Computed values

Al-site Zn adjacent to O-site N (Zn_Al–N_O) in corundum (alumina) (charge +1, spin 1/2, about C1 symmetry, nucleus: Al with 5 O at 1.86 to 1.96 Å and 1 N at 2.03 Å, 2.03 Å from the atom with the most spin) was studied in DD-PBE0 on HSE06 geometries (remark: this charge is never the stable one; the isotropic part lacks core polarization), where its ²⁷Al isotropic hyperfine coupling constant equals -20.7 MHz and its ²⁷Al anisotropic hyperfine constant b (A∥ = a + 2b) equals 0.80 MHz. Within DFT-HSE06, N on O's site with added F near the interface of amorphous Al2O3 on amorphous InGaZnO4 (2.5 Å into the amorphous InGaZnO4 from interface 1) (remark: one site in one model; includes a wider rearrangement of the stack; its depth differs with its charge; not checked against measurements) is found to have an energy released on binding a free F atom, with the defect in charge state +3 both before and after of 4.51 eV. polar orthorhombic (Pca21) ZrO2 with Y on 3.12% of the cation sites, Gd on 3.12% of the cation sites and compensating vacancies on 1.56% of the O sites (stress-free, one quasi-random Zr30YGdO63 cell) was studied in DFT-HSE06 (remark: not checked against measurements), where its B_H equals 201 GPa and its VRH shear modulus equals 99 GPa. Within DFT-r2SCAN, an In atom (bonded to 5 O; 3.61 Å from the defect) at interstitial H (charge +1; as a hydroxyl; nearest metals Ga at 2.4 Å, Zn at 2.4 Å, Zn at 2.7 Å, In at 3.0 Å and In at 3.2 Å) in a-In–Ga–Zn–O with cation ratio In:Ga:Zn = 3:1:1 (remark: not checked against measurements; a learned potential made the glass; without the cell's charged background, about 0.2 eV higher per unit of positive charge; with the core hole its sign may differ) is found to have an initial-state indium 1s core-electron binding energy minus its mean value in the film without defects of 0.54 eV and a change in the atom's initial-state In 1s binding energy on introducing the defect of 0.07 eV. the aqueous cleavage of the Si-Si bond of Si(SiH3)2F-SiH3 (a cluster model of silicon) by NH2O⁻ (3 further explicit waters, etchant at 1 mol/L, associative path) was studied in LC-ωPBE-D3(BJ)/SMD//B3LYP-D4 (remark: this method missed its lab check; rough, as its top isn't a saddle), where its activation free energy at 25 °C (largest rise from the reactants or any earlier minimum, on or off the pathway) equals 85.2 kJ mol⁻¹ and its log10 k (Eyring, per bond, k in s⁻¹, 25 °C, 1 M etchant) equals -2.1. An In atom (neighbours O at 2.17, 2.17, 2.17, 2.18, 2.20 and 2.23 Å; nearest metal In at 3.06 Å; 3.67 Å from the defect) at an O vacancy (charge +2; the missing O was bonded to 3 In; nearest metals In at 2.3 Å, In at 2.5 Å, In at 3.0 Å, In at 3.6 Å and In at 3.7 Å) in amorphous ternary oxide containing indium and zinc in a mole ratio of 5 to 1 was studied in HSE06 ΔSCF on r2SCAN geometries (remark: not checked against measurements; a learned potential made the glass; includes a lasting rearrangement of the glass; without the cell's charged background, about 0.2 eV higher per unit of positive charge), where its ΔE_B(In 3d) with respect to the pristine-film In average equals -0.12 eV. Within RPBE//rev-vdW-DF2, Ir(CH2CHCH2)3(ads) → Ir(CH2CHCH2)2(CH2CHCH)(ads) + H(ads) on Ir(211) at a CH2CHCH2 precoverage of 2.2 nm⁻² (1.82 nm² surface supercell) is found to have an E_TS relative to the gas-phase reactant of 1.34 eV and a transition-state destabilization relative to the clean surface, both energies referenced to the gas (positive = less stable) of 4.04 eV. An In atom (neighbours O at 2.14, 2.16, 2.16, 2.18 and 2.20 Å; H at 1.92 Å; nearest metal Zn at 2.86 Å; 1.92 Å from the defect) at an O vacancy holding one H (charge +1; as H on metal; the missing O was bonded to 3 In and 1 Zn; nearest metals In at 2.0 Å, Zn at 2.0 Å, In at 2.3 Å, In at 2.4 Å and Ga at 3.2 Å) in amorphous In-Ga-Zn oxide (In:Ga:Zn = 2:1:1) was studied in HSE06 ΔSCF on r2SCAN geometries (remark: not checked against measurements; a learned potential made the glass; without the cell's charged background, about 0.2 eV higher per unit of positive charge), where its ΔE_B(In 3d) with respect to the pristine-film In average equals -0.27 eV. An ordered monolayer of the thiol C6H6S (R-SH → RS* + H*, R = phenyl, H* on a surface anion) on bare β-Ga2O3(010) (4.37 molecules per square nanometre, with 3 in the computational cell) was studied in optB88-vdW on rev-vdW-DF2 geometries (remark: not checked against measurements; the uncoated surface has a lower, rebuilt form), where its reaction energy per molecule relative to the uncoated surface and gas-phase molecules (negative = favorable) equals -2.35 eV. Within DFT-r2SCAN, nickel monoaluminide [Pm-3m, no. 221] ((110)[001] shear at a constant hydrostatic pressure of 4 GPa, other stress components relaxed, stress and strain relative to the hydrostatic state) (remark: past the first instability in r2SCAN) is found to have a ΔV/V_0 at shear strain γ = 21% of 2.9 %, a ΔV/V_0 at shear strain γ = 24.5% of 3.8 %, a ΔV/V_0 at shear strain γ = 28% of 4.7 % and a ΔV/V_0 at shear strain γ = 31.5% of 5.7 %. Zr-site vanadium in m-zirconia (spin-polarized, total moment 0 μB at charge state +1 and 1 μB at charge state 0) was studied in DFT-r2SCAN (remark: from an extrapolated curve; such barriers missed their lab check, and real ones can be far lower), where its classical barrier to electron trapping by the defect in charge state +1, from configuration-coordinate curves equals 0.63 eV. An ordered monolayer of the amine C12H27N (R-NH2 → RNH2*, R = dodecyl) on clean Nb(110) single-crystal surface was studied in r2SCAN+rVV10 on rev-vdW-DF2 geometries (remark: this kind of calculation missed its lab check), where its energetically most favorable coverage on a per-molecule basis (out of 3.72, 4.34 and 5.21) equals 3.72 molecules/nm². Within DFT-HSE06, Mo-site Sr (Sr_Mo) in rhombohedral molybdenum disulfide (remark: a further charge may be stable; a charge may not be stable) is found to have a lowest stable charge state q of -2 e. 2H-stacked MoSe2 (P63/mmc) in which titanium substitutes for 4.17% of the molybdenum atoms (impurity density 6.7×10²⁰ cm⁻³) (bulk layered compound, periodic impurities in the neutral charge state, lattice vectors from r2SCAN+rVV10 before doping, SOC off) was studied in LAK on r2SCAN+rVV10 geometries (remark: not checked against measurements), where its conduction valley energy at k = K + 0.25(H − K) relative to the CBM in the undoped host equals 0.172 eV, its change upon doping in the energy offset from the CBM of the conduction valley at fractional position 0.25 on the path from K to H equals 0.002 eV, its E_v − E_v,K (undoped host) equals 0.315 eV and its variation with doping of the valence-band valley depth at K below the VB maximum equals -0.073 eV. RuSi [Pm-3m] (under a constant hydrostatic pressure of 4 GPa, in tension along [111], other stresses relaxed, stress and strain counted from the hydrostatic state) was studied in DFT-r2SCAN (remark: not checked against measurements; approximate; only a few wavevectors were tested), where its Cauchy stress at the first lattice instability (soft-phonon type) equals 16.3 GPa and its tensile ε_eng at instability onset equals 8.4 %. Within HSE06 on r2SCAN+rVV10 geometries, polar orthorhombic Hf0.5Zr0.5O2 (space group Pca2₁) (coherent with the (101) plane of the polar phase at +2% biaxial strain, in its own most stable orientation, one SQS supercell (Hf16Zr16O64)) (remark: not checked against measurements) is found to have an offset of the highest occupied level from that of the polar Pca2_1 film, aligned at the anions of 0.00 eV and a conduction band minimum relative to that of the polar Pca21 film (aligned at the anions) of 0.00 eV.